Stillinger-Weber (force field) run on HgS₃TeZn₃ (P3m1) finished: Voigt–Reuss–Hill shear modulus = 33.56 GPa, polycrystalline Young's modulus (Hill) = 90.15 GPa, elastic stiffness constant C11 = 161.9 GPa, elastic stiffness constant C12 = 83.22 GPa, elastic stiffness constant C13 = 63.79 GPa, elastic stiffness constant C33 = 127.7 GPa
MACE-MPA-0 (machine-learned potential) run on Si3C2Sn (P3m1) finished: Voigt–Reuss–Hill shear modulus = 45.32 GPa, polycrystalline Young's modulus (Hill) = 119.6 GPa, elastic stiffness constant C11 = 157.9 GPa, elastic stiffness constant C12 = 74.40 GPa, elastic stiffness constant C13 = 78.46 GPa, elastic stiffness constant C33 = 234.6 GPa
PET-OMAD-S (machine-learned potential) run on VTa8 (I4/mmm), on the lattice of VMo8 finished: Voigt–Reuss–Hill shear modulus = 49.37 GPa, polycrystalline Young's modulus (Hill) = 140.2 GPa, elastic stiffness constant C11 = 354.0 GPa, elastic stiffness constant C12 = 262.1 GPa, elastic stiffness constant C13 = 262.5 GPa, elastic stiffness constant C33 = 356.4 GPa
MACE-MPA-0 (machine-learned potential) run on CoH₆LiNa₂ (P-3m1) finished: Voigt–Reuss–Hill shear modulus = 16.18 GPa, polycrystalline Young's modulus (Hill) = 41.47 GPa, elastic stiffness constant C11 = 62.73 GPa, elastic stiffness constant C12 = 19.87 GPa, elastic stiffness constant C13 = 6.20 GPa, elastic stiffness constant C33 = 96.55 GPa
PET-OMat-S (machine-learned potential) run on Co₃SiZn₂ (P-3m1) finished: Voigt–Reuss–Hill shear modulus = 85.61 GPa, polycrystalline Young's modulus (Hill) = 222.5 GPa, elastic stiffness constant C11 = 320.2 GPa, elastic stiffness constant C12 = 138.4 GPa, elastic stiffness constant C13 = 102.5 GPa, elastic stiffness constant C33 = 339.8 GPa
MACE-MPA-0 (machine-learned potential) run on BiGaIr₂Nb₂ (I-42d), in the unit cell of Nb₂Co₂GaBi finished: Voigt–Reuss–Hill shear modulus = 50.85 GPa, polycrystalline Young's modulus (Hill) = 145.4 GPa, elastic stiffness constant C11 = 413.9 GPa, elastic stiffness constant C12 = 308.7 GPa, elastic stiffness constant C13 = 313.9 GPa, elastic stiffness constant C33 = 425.3 GPa
MACE-MPA-0 (machine-learned potential) run on Fe2NiPdTe8 (C2/m) finished: Voigt–Reuss–Hill shear modulus = 15.59 GPa, polycrystalline Young's modulus (Hill) = 41.04 GPa, Poisson's ratio ν_H in the Hill approximation = 0.316, isotropic aggregate V_P = 2.827 km s⁻¹, polycrystalline transverse sound velocity = 1.466 km s⁻¹, Debye temperature derived from elastic moduli = 167.6 K
MACE-MPA-0 (machine-learned potential) run on NbRu₂Ta₃ (P-1) finished: Voigt–Reuss–Hill shear modulus = 73.00 GPa, polycrystalline Young's modulus (Hill) = 200.5 GPa, highest Γ-point phonon frequency of the simulation cell = 228.6 cm-1, energy difference ΔE with respect to the Amm2 ordered configuration = 1.826 meV per atom, Poisson's ratio ν_H in the Hill approximation = 0.373, isotropic aggregate V_P = 5.086 km s⁻¹
PET-OMat-S (machine-learned potential) run on SrPdNiAl5 (Imm2) finished: Voigt–Reuss–Hill shear modulus = 42.05 GPa, polycrystalline Young's modulus (Hill) = 106.1 GPa, Poisson's ratio ν_H in the Hill approximation = 0.262, isotropic aggregate V_P = 5.465 km s⁻¹, polycrystalline transverse sound velocity = 3.105 km s⁻¹, Debye temperature derived from elastic moduli = 388.9 K
SevenNet-l3i5 (machine-learned potential) run on CuS₄Sn₂Y (P2/m) finished: Voigt–Reuss–Hill shear modulus = 18.13 GPa, polycrystalline Young's modulus (Hill) = 48.03 GPa, Poisson's ratio ν_H in the Hill approximation = 0.324, isotropic aggregate V_P = 3.820 km s⁻¹, polycrystalline transverse sound velocity = 1.948 km s⁻¹, Debye temperature derived from elastic moduli = 230.2 K
PET-OMat-S (machine-learned potential) run on BrCo₂K₅S₄ (I4mm) finished: Voigt–Reuss–Hill shear modulus = 12.51 GPa, polycrystalline Young's modulus (Hill) = 32.37 GPa, Poisson's ratio ν_H in the Hill approximation = 0.294, isotropic aggregate V_P = 4.062 km s⁻¹, polycrystalline transverse sound velocity = 2.194 km s⁻¹, Debye temperature derived from elastic moduli = 240.7 K
PET-OMat-S (machine-learned potential) run on HgSSe₄Zn₄ (I-4m2) finished: Voigt–Reuss–Hill shear modulus = 24.49 GPa, polycrystalline Young's modulus (Hill) = 63.92 GPa, elastic stiffness constant C11 = 92.03 GPa, elastic stiffness constant C12 = 25.85 GPa, elastic stiffness constant C13 = 44.93 GPa, elastic stiffness constant C33 = 75.92 GPa